Computed values

| Formula | Theory | Remark | Result |
|---|---|---|---|
| Pm-3m RbHgF3(100) on P63mc CdSe(10-10) | r2SCAN+rVV10 with HSE06 band edges | - | band offset VBM(RbHgF₃) − VBM(CdSe) -1.99 eV; band offset CBM(RbHgF₃) − CBM(CdSe) -1.22 eV |
| RbHoSe₂(101̄4)/monoclinic ZrO₂(110) stack | r2SCAN+rVV10 with HSE06 band edges | 4f levels left out | band offset VBM(RbHoSe₂) − VBM(ZrO₂) 2.24 eV; band offset CBM(RbHoSe₂) − CBM(ZrO₂) -0.394 eV |
| cubic La₂O₃(110)/Cu₃NbSe₄(110) stack | r2SCAN+rVV10 with HSE06 band edges | - | band offset VBM(La₂O₃) − VBM(Cu₃NbSe₄) -1.18 eV; band offset CBM(La₂O₃) − CBM(Cu₃NbSe₄) 1.58 eV |
| GaAs(110)/perovskite CaSnO₃(001) stack | r2SCAN+rVV10 with HSE06 band edges | - | band offset VBM(GaAs) − VBM(CaSnO₃) 3.57 eV; band offset CBM(GaAs) − CBM(CaSnO₃) 0.671 eV |